## O-vacancy defect with H and F added, near the a-Al$_{2}$O$_{3}$/a-InGaZnO$_{4}$ heterointerface, 5.1 Å into the amorphous Al2O3 from interface 1
HSE06 results
remark: one site in one model; not checked against measurements
H + F binding energy vs. free atoms, positive when bound, at fixed charge state +1: 6.74 eV
H + F binding energy vs. free atoms, positive when bound, at fixed charge state 0: 8.63 eV

## O-vacancy defect with H and F added, near the a-Al$_{2}$O$_{3}$/a-SiO$_{2}$ heterointerface, 1.2 Å into the amorphous Al2O3 from interface 1
r2SCAN results
remark: one site in one model; includes a wider rearrangement of the stack; not checked against measurements
H + F binding energy vs. free atoms, positive when bound, at fixed charge state 0: 10.53 eV
H+F co-passivation binding energy relative to one free atom of each (positive if bound), E$_{F}$ = E$_{VBM}$ + E$_{g}$ of amorphous Al$_{2}$O$_{3}$: 10.53 eV